Computed values

Bi2Ge3O9 in P63/m
functional: HSE06+D3, on the crystal relaxed again in that
isotropic modulus of rigidity: 36.4 GPa
effective isotropic Young modulus Y: 88.9 GPa
polycrystalline Poisson's ratio ν: 0.220
elastic stiffness coefficient c11: 115 GPa
elastic stiffness coefficient c12: 17.5 GPa
elastic stiffness coefficient c13: 33.1 GPa